DFT results

With DFT-r2SCAN, we obtain for CsZn4GeAs2 in P4/mmm a net magnetic moment μ of 0.00 μB/atom. With PBEsol, quasi-harmonic to first order, we obtain for orthorhombic AcPdSn in Pnma, orthorhombic a mean linear thermal expansivity at 300 K calculated with the PBEsol functional of 14.5 ppm/K, a PBEsol mean coefficient of linear thermal expansion (CLTE) between 300 and 1000 K of 14.7 ppm/K, an average Grüneisen parameter at 300 K (PBEsol) of 2.02 and a PBEsol thermal pressure coefficient at 300 K of 3.31 MPa/K. With DFT-r2SCAN, we obtain for monoclinic Ba3Zn2As2O2 in C2/m, monoclinic a mean atomic volume of 22.4 Å³ per atom. Calculations on monoclinic La3Th5P8 in C2/m, monoclinic with PBEsol, at 300 K with vibrations yield a mean atomic volume at T = 300 K from the PBEsol functional with lattice vibrations of 25.35 Å³ per atom.